DFT (r2SCAN) gives a random alloy of Ba0.25Sr0.75Cu2O2 [I41/amd] a mean nearest neighbour distances (Ba–O) of 2.78 Å and a mean nearest neighbour distances (Sr–O) of 2.64 Å.
hybrid DFT (HSE06) gives MgHg2Te3(110) surface [#36] (outermost layer MgHgTe2, subsurface Hg2Te2, from the bulk band edges) an ionization potential of 5.51 eV.
DFT (r2SCAN) predicts that a random substitutional alloy of Ta1.5V1.5B2 [#127] has a volume of 11.3 Å³/atom.
DFT (r2SCAN) predicts that Si on In's site next to Zn on In's site in bixbyite In2O3 [Ia-3] (remark: the host may rearrange around Si_In–Zn_In(+2); the host may rearrange around Zn_In(+1)) has a binding energy (positive if they attract) (Si_In(+1) + Zn_In(+1) → Si_In–Zn_In(+2)) of 0.12 eV.
r2SCAN+rVV10 gives PdH2S4O14(101) surface [#14] (outermost layer O (out of SO3), subsurface H, SO (out of SO3), a half layer of O, a half layer of O, O, a half layer of O, 2 O (out of SO3), S, H, Pd, S, SO2 (out of SO3) and 2 O) a surface energy of 0.31 J/m2.
hybrid DFT (HSE06) gives LiNbO3-type ZnTiO3(11-20) surface (outermost layer a half layer of O, subsurface a half layer of O and O, from the bulk band edges) an ionization potential of 7.61 eV.
DFT (r2SCAN) predicts that the (0001) surface of V4CP2 [P-62m] (ending in V6P5 over V6C3P) has a work function of 4.28 eV.
hybrid DFT (HSE06) gives pyrite-type ZnS2(110) surface (outermost layer S, subsurface Zn (out of Zn2S2) and S, from the bulk band edges) an ionization potential of 6.01 eV.